When the etch step (*O)3SiH + H2O(g) → (*O)2SiH(OH) + *OH (H2O breaking the Si-O back bond) on α-cristobalite SiO2(101) with 4.9 Si-H per nm² (1.63 nm² cell) is calculated with transition-state theory on rev-vdW-DF2//r²SCAN+rVV10 (remark: r2SCAN+rVV10 missed its lab check on barriers), the log10 of the rate of crossing the barrier in s⁻¹ (from the gas at 1 Torr, per free site, 25 °C) is -16.8, the log10 of the rate of crossing the barrier in s⁻¹ (from the gas at 1 Torr, per free site, 250 °C) is -8.7, the log10 of the rate of crossing the barrier in s⁻¹ (from the gas at 1 Torr, per free site, 600 °C) is -4.2, the log10 of the rate constant of crossing the barrier in s⁻¹ (from the adsorbed state, 25 °C) is -10.2 and the log10 of the rate constant of crossing the barrier in s⁻¹ (from the adsorbed state, 250 °C) is -1.0.